When the nitrogen–boron complex (N_i–B_Ga) in GaN (charge +2, spin 1/2, about Cs symmetry, nucleus: Ga with 4 N at 1.91 to 2.00 Å, 2.78 Å from the atom with the most spin, mean of 4 alike) is calculated with HSE06, the nuclear quadrupole coupling constant (NQCC) of gallium-69 is 31.6 MHz, the asymmetry of the EFG tensor is 0.24, the net spin within the atom's Voronoi cell is 0.022 electrons, the s-orbital spin population in the atom's PAW sphere is 0.005 electrons, the Np↑ − Np↓ in the atom's PAW sphere is 0.017 electrons and the d-orbital spin population in the atom's PAW sphere is 0.004 electrons.

When carbon at the oxygen position in β-Ga2O3 (charge +3, spin 1/2, on the O site with 3 Ga at a mean 1.91 Å, about C1 symmetry, nucleus: Ga with 5 O at 1.88 to 2.04 Å, 2.48 Å from the atom with the most spin) is calculated with PBEsol on HSE06 geometries (remark: this charge is never the stable one), the nuclear quadrupole coupling constant (NQCC) of gallium-69 is 23.3 MHz and the net spin within the atom's Voronoi cell is 0.034 electrons.

When iridium at the gallium position in GaInO4Zn (P2/m) (Ga and Zn ordered in rows, charge +1, spin 1/2, about Cs symmetry, nucleus: Ga with 5 O at 1.85 to 2.20 Å, 3.43 Å from the atom with the most spin, mean of 2 alike) is calculated with HSE06, the nuclear quadrupole coupling constant (NQCC) of gallium-69 is -14.2 MHz, the asymmetry of the EFG tensor is 0.80, the net spin within the atom's Voronoi cell is 0.012 electrons, the s-orbital spin population in the atom's PAW sphere is 0.005 electrons, the Np↑ − Np↓ in the atom's PAW sphere is 0.008 electrons and the d-orbital spin population in the atom's PAW sphere is 0.003 electrons.